Computed values

When the neutral N self-interstitial (Nᵢ) in tetragonal Ca2 N1 Sr1 Zn1 (No. 123) (cell size N_atoms = 30) is calculated with BEEF-vdW, the density of states within about 0.4 eV of the Fermi level is 0.628 states/eV per atom.